{"formula": "Na2MnSnSe4", "sg": "I-4", "xc": "HSE06", "remark": "doubtful: the result may have an error that comes from the set-up or the analysis", "absorption edge at α = 10 μm⁻¹ [eV]": 2.315}
{"formula": "orthorhombic calcium gallium oxide Ca2Ga2O5", "sg": "Ima2", "case": "+2.4% uniaxial strain along [010], other dimensions held", "xc": "r2SCAN", "absorption edge at α = 10 μm⁻¹ [eV]": 4.771, "reflectance at 589 nm [%]": 10.26, "refractive index at 589 nm": 1.943, "extinction coefficient k at 589 nm": 0.000, "refractive index at 193 nm": 2.349, "extinction coefficient k at 193 nm": 0.453}
{"formula": "orthorhombic AsMg2N3", "sg": "Cmc2_1", "case": "+2.25% shear strain between [100] and [001]", "xc": "HSE06", "absorption edge at α = 10 μm⁻¹ [eV]": 5.500, "reflectance at 589 nm [%]": 11.86, "refractive index at 589 nm": 2.050, "extinction coefficient k at 589 nm": 0.000, "refractive index at 193 nm": 2.636, "extinction coefficient k at 193 nm": 0.616}
{"formula": "rhombohedral potassium bismuth zirconium oxide KBiZr2O6", "sg": "R3", "xc": "HSE06", "absorption edge at α = 10 μm⁻¹ [eV]": 5.244, "reflectance at 589 nm [%]": 12.28, "refractive index at 589 nm": 2.079, "extinction coefficient k at 589 nm": 0.000, "refractive index at 193 nm": 2.788, "extinction coefficient k at 193 nm": 1.013}
{"formula": "MgCdSe2", "sg": "Amm2", "case": "+1% biaxial strain in the (100) plane", "xc": "DD-r2SCANH", "absorption edge at α = 10 μm⁻¹ [eV]": 3.985, "reflectance at 589 nm [%]": 14.65, "refractive index at 589 nm": 2.240, "extinction coefficient k at 589 nm": 0.000, "refractive index at 193 nm": 2.644, "extinction coefficient k at 193 nm": 1.165}
{"formula": "rhombohedral magnesium lanthanum tantalum oxide Mg2LaTaO6", "sg": "R-3", "xc": "PBEsol", "absorption edge at α = 10 μm⁻¹ [eV]": 4.437, "reflectance at 589 nm [%]": 14.25, "refractive index at 589 nm": 2.213, "extinction coefficient k at 589 nm": 0.000, "refractive index at 193 nm": 2.020, "extinction coefficient k at 193 nm": 1.280}
{"formula": "CuAlS2", "sg": "Fdd2", "xc": "HSE06", "absorption edge at α = 10 μm⁻¹ [eV]": 4.238, "reflectance at 589 nm [%]": 17.73, "refractive index at 589 nm": 2.454, "extinction coefficient k at 589 nm": 0.000, "refractive index at 193 nm": 2.231, "extinction coefficient k at 193 nm": 1.068, "experimental value": "CuAlS2 (chalcopyrite, I-42d): refractive index 2.4"}
{"formula": "rhombohedral BrF2Na", "sg": "R-3m", "case": "-3.6% biaxial strain in the (0001) plane, other dimensions held", "xc": "DD-RSH-CAM", "absorption edge at α = 10 μm⁻¹ [eV]": 9.335, "reflectance at 589 nm [%]": 4.158, "refractive index at 589 nm": 1.512, "extinction coefficient k at 589 nm": 0.000, "refractive index at 193 nm": 1.639, "extinction coefficient k at 193 nm": 0.002}
{"formula": "orthorhombic cadmium mercury magnesium selenide CdHg3MgSe5", "sg": "Imm2", "xc": "EV93", "absorption edge at α = 10 μm⁻¹ [eV]": 2.000, "reflectance at 589 nm [%]": 27.61, "refractive index at 589 nm": 3.097, "extinction coefficient k at 589 nm": 0.573, "refractive index at 193 nm": 2.057, "extinction coefficient k at 193 nm": 1.505}
{"formula": "orthorhombic Al4BaPbSe4Te4", "sg": "C222", "case": "on the lattice of BaCaAl4Se4Te4", "xc": "PBEsol", "absorption edge at α = 10 μm⁻¹ [eV]": 2.444, "reflectance at 589 nm [%]": 33.03, "refractive index at 589 nm": 3.701, "extinction coefficient k at 589 nm": 0.056, "refractive index at 193 nm": 1.488, "extinction coefficient k at 193 nm": 2.170}
{"formula": "LaAlHfO5", "sg": "C2/c", "xc": "r2SCAN", "absorption edge at α = 10 μm⁻¹ [eV]": 5.410, "reflectance at 589 nm [%]": 11.23, "refractive index at 589 nm": 2.008, "extinction coefficient k at 589 nm": 0.000, "refractive index at 193 nm": 2.507, "extinction coefficient k at 193 nm": 0.681}
{"formula": "orthorhombic Cd2Mg2SeTe3", "sg": "Amm2", "xc": "SOGGA", "absorption edge at α = 10 μm⁻¹ [eV]": 2.560, "reflectance at 589 nm [%]": 25.55, "refractive index at 589 nm": 3.032, "extinction coefficient k at 589 nm": 0.185, "refractive index at 193 nm": 1.546, "extinction coefficient k at 193 nm": 2.360}
{"formula": "AuCl3", "sg": "P21/c", "case": "+3% shear strain between [001] and [010]", "xc": "GW (G0W0 from r2SCAN)", "absorption edge at α = 10 μm⁻¹ [eV]": 3.509, "reflectance at 589 nm [%]": 13.90, "refractive index at 589 nm": 2.189, "extinction coefficient k at 589 nm": 0.000, "refractive index at 193 nm": 1.558, "extinction coefficient k at 193 nm": 1.265}
{"formula": "monoclinic magnesium beryllium sulfide MgBe2S3", "sg": "Cc", "xc": "optB86b-vdW", "absorption edge at α = 10 μm⁻¹ [eV]": 4.787, "reflectance at 589 nm [%]": 16.98, "refractive index at 589 nm": 2.402, "extinction coefficient k at 589 nm": 0.000, "refractive index at 193 nm": 3.496, "extinction coefficient k at 193 nm": 2.091}
{"formula": "tetragonal magnesium dicarbide (MgC2)", "sg": "P4_2/mnm", "case": "+1.6% biaxial strain in the (001) plane, other dimensions held", "xc": "LDA", "absorption edge at α = 10 μm⁻¹ [eV]": 4.505, "reflectance at 589 nm [%]": 15.72, "refractive index at 589 nm": 2.314, "extinction coefficient k at 589 nm": 0.000, "refractive index at 193 nm": 1.728, "extinction coefficient k at 193 nm": 2.003}
{"formula": "double perovskite barium magnesium tungstate", "xc": "PBEsol", "absorption edge at α = 10 μm⁻¹ [eV]": 3.503, "reflectance at 589 nm [%]": 17.68, "refractive index at 589 nm": 2.451, "extinction coefficient k at 589 nm": 0.000, "refractive index at 193 nm": 2.107, "extinction coefficient k at 193 nm": 0.201}
{"formula": "Sr2SnO4", "sg": "P42/ncm", "case": "+1% uniaxial strain along [001], other dimensions held", "xc": "HSE06", "absorption edge at α = 10 μm⁻¹ [eV]": 5.587, "reflectance at 589 nm [%]": 8.693, "refractive index at 589 nm": 1.836, "extinction coefficient k at 589 nm": 0.000, "refractive index at 193 nm": 2.181, "extinction coefficient k at 193 nm": 0.241}
{"formula": "orthorhombic rubidium silver zirconium selenide Rb2Ag2ZrSe4", "sg": "C222", "case": "at 1 GPa", "xc": "r2SCAN", "absorption edge at α = 10 μm⁻¹ [eV]": 2.874, "reflectance at 589 nm [%]": 20.33, "refractive index at 589 nm": 2.642, "extinction coefficient k at 589 nm": 0.000, "refractive index at 193 nm": 1.907, "extinction coefficient k at 193 nm": 1.058}
{"formula": "rhombohedral yttrium orthoborate (YBO3)", "sg": "R-3c", "xc": "r2SCAN", "absorption edge at α = 10 μm⁻¹ [eV]": 6.823, "reflectance at 589 nm [%]": 8.186, "refractive index at 589 nm": 1.802, "extinction coefficient k at 589 nm": 0.000, "refractive index at 193 nm": 2.270, "extinction coefficient k at 193 nm": 0.052}
{"formula": "thortveitite-type magnesium diarsenate", "sg": "C2/m", "xc": "r2SCAN", "absorption edge at α = 10 μm⁻¹ [eV]": 5.465, "reflectance at 589 nm [%]": 7.742, "refractive index at 589 nm": 1.771, "extinction coefficient k at 589 nm": 0.000, "refractive index at 193 nm": 1.985, "extinction coefficient k at 193 nm": 0.413}
{"formula": "orthorhombic rubidium silver hafnium selenide Rb2Ag2HfSe4", "sg": "C222", "xc": "AK13", "absorption edge at α = 10 μm⁻¹ [eV]": 3.474, "reflectance at 589 nm [%]": 14.55, "refractive index at 589 nm": 2.233, "extinction coefficient k at 589 nm": 0.000, "refractive index at 193 nm": 1.774, "extinction coefficient k at 193 nm": 0.932}
{"formula": "chalcopyrite BCuSe2", "sg": "I-42d", "case": "-3% biaxial strain in the (001) plane", "xc": "HSE06", "absorption edge at α = 10 μm⁻¹ [eV]": 3.642, "reflectance at 589 nm [%]": 23.43, "refractive index at 589 nm": 2.877, "extinction coefficient k at 589 nm": 0.000, "refractive index at 193 nm": 2.301, "extinction coefficient k at 193 nm": 1.896}
{"formula": "monoclinic tricalcium tungstate (Ca3WO6)", "sg": "P2_1/c", "case": "+1.2% uniaxial strain along [100]", "xc": "r2SCAN", "absorption edge at α = 10 μm⁻¹ [eV]": 4.046, "reflectance at 589 nm [%]": 13.93, "refractive index at 589 nm": 2.191, "extinction coefficient k at 589 nm": 0.000, "refractive index at 193 nm": 1.594, "extinction coefficient k at 193 nm": 0.554}
{"formula": "trigonal Al5As4InP2", "sg": "P3m1", "xc": "PBEsol", "absorption edge at α = 10 μm⁻¹ [eV]": 2.649, "reflectance at 589 nm [%]": 33.60, "refractive index at 589 nm": 3.753, "extinction coefficient k at 589 nm": 0.126, "refractive index at 193 nm": 1.123, "extinction coefficient k at 193 nm": 2.581}